{"compound": "V3Se2", "space_group": "I4/mmm", "method": "r2SCAN+rVV10", "lowest zone-center optical phonon frequency (negative if imaginary) [cm⁻¹]": 62.78}
{"compound": "Y4RuCu3", "space_group": "P4/mmm", "method": "GGA-PBEsol", "lowest zone-center optical phonon frequency (negative if imaginary) [cm⁻¹]": 55.13, "phonon-limited basal-plane resistivity at 300 K [μΩ·cm]": 20.14, "e-ph resistivity at 300 K (I ∥ c) [μΩ·cm]": 24.95, "λ": 0.346, "300 K electron mean free path [nm]": 6.667}
{"compound": "Rh5Cd", "space_group": "P4/mmm", "system": "+2.4% [110] uniaxial strain", "method": "TASK", "mean density of states in a window of roughly ±0.2 eV centred on E_F [states/eV per atom]": 1.267}
{"compound": "NaLiBe2Sb2", "space_group": "P-3m1", "system": "+3.6% uniaxial strain along [11-20]", "method": "GW (G0W0 from HSE06)", "theoretical energy band gap [eV]": 1.36}
{"compound": "zinc metasilicate", "space_group": "P-1", "method": "BEEF-vdW", "remark": "doubtful", "directionally averaged hole effective mass (harmonic mean) [m_0]": 2.582}
{"compound": "Sr2CuZnO4", "space_group": "P4/mmm", "system": "under biaxial strain of +2% in the (001) plane, other dimensions fixed", "method": "r²SCAN", "mean nearest-neighbor separation [angstrom]": 2.024, "minimum first-shell coordination distance d_min of Zn [angstrom]": 1.755, "longest Zn bond length in the first coordination shell [angstrom]": 1.755}
{"compound": "GeSi2C2Sn", "space_group": "I-4m2", "method": "LDA", "ΔH_f [eV per atom]": 0.47}
{"compound": "In2Ga2TiN5", "space_group": "R3m", "method": "r²SCAN", "net magnetic moment μ [Bohr magnetons per atom]": 0.08}
{"compound": "TiSi2-type RuAl2", "method": "r²SCAN", "volume per atom [Å^3/atom]": 13.7}
{"compound": "BaMgAu2Al2", "space_group": "P-3m1", "method": "MACE-MPA-0 (machine-learned potential)", "ΔH_f [eV per atom]": -0.58}
{"compound": "Cs2SnCl2I2", "space_group": "I4/mmm", "system": "under biaxial strain of +1.6% in the (100) plane, other dimensions fixed", "method": "LDA", "remark": "without LO-TO splitting", "highest-frequency Γ mode without LO–TO splitting [cm⁻¹]": 116}
{"compound": "RbAgH2Cl4", "space_group": "I222", "method": "GGA-PBEsol", "remark": "doubtful", "directionally averaged hole effective mass (harmonic mean) [m_0]": 3.158}
{"compound": "B2SiGe3P2", "space_group": "C2", "method": "MACE-MPA-0 (machine-learned potential)", "volume per atom [Å^3/atom]": 16.3}
{"compound": "KNaCdS2", "space_group": "P2/c", "method": "r²SCAN", "ρ_calc [g/cm^3]": 2.416, "mean nearest-neighbor separation [angstrom]": 2.695, "lattice parameter a [angstrom]": 7.332, "b-axis length [angstrom]": 6.767, "lattice parameter c [angstrom]": 6.709, "interaxial angle β in the conventional cell [degrees]": 99.82}
{"compound": "SrPdAg4", "space_group": "P-6m2", "system": "(10-10)-plane biaxial strain: -1%", "method": "GGA-PBEsol", "remark": "without LO-TO splitting", "highest-frequency Γ mode without LO–TO splitting [cm⁻¹]": 219}
{"compound": "MgRh5", "space_group": "R32", "method": "HSE06", "theoretical energy band gap [eV]": 0.00}